DFT results

Compound; Space group; System; Method; Remark; Surface energy [J/m²]
SrS3; Aea2; (100) surface, 16.9 Å film; rSCAN; doubtful: it includes the strain energy of another functional's geometry; 0.33
Ti2RhC (11-20); R-3m, no. 166; 5.9 Å thick film; SevenNet-0 (machine-learned potential); -; 2.35
NbRuP (010); Pnma, no. 62; 5.6 Å thick film; PBEsol; -; 2.87
perovskite cadmium metastannate (100); -; 11.2 Å thick film; r2SCAN; -; 1.36
Ta5Mn4Rh (110); P4/mmm, no. 123; 8.5 Å thick film; r²SCAN+rVV10; doubtful: it includes the strain energy of another functional's geometry; 3.21
NbCuAl (100); I4mm, no. 107; 7.2 Å thick film; HISS; doubtful: it includes the strain energy of another functional's geometry; 2.48
RuSb (010); Pnma, no. 62; 9.5 Å thick film; OFR2; doubtful: it includes the strain energy of another functional's geometry; 1.66
CdZn2SeTe2; I-4m2; (100) surface, 10.7 Å film; PBEsol; -; 0.30
V8AlGe2 (001); C2/m, no. 12; 5.6 Å thick film; PBEsol; -; 2.66
CdHg3Se2Te2 (11-20); R3m, no. 160; 11.2 Å thick film; LDA; doubtful: it includes the strain energy of another functional's geometry; 0.26
BaSr4Ca8 (100); C2/m, no. 12; 6.3 Å thick film; MACE-MPA-0 (machine-learned potential); -; 0.39
PtCu2Al; F-43m; (110) surface, 8.4 Å film; WC; doubtful: it includes the strain energy of another functional's geometry; 1.77